DFT results

harmonic transition-state theory on rev-vdW-DF2 run on ligand dissociation over Si-terminated NiSi2(111) (*Ni(CH3N(CH3)CH2C(CH3)O) → *Ni + *CH3N(CH3)CH2C(CH3)O) (remark: this method missed its lab check on barriers; the surface itself rearranges; an earlier saddle may be higher) finished: log10 of the forward rate constant in s⁻¹ (200 °C) = 6.7, log10 of the forward rate constant in s⁻¹ (300 °C) = 7.8, log10 of the forward rate constant in s⁻¹ (400 °C) = 8.6, log10 of the backward rate constant in s⁻¹ (300 °C, per site at unit coverages) = 8.9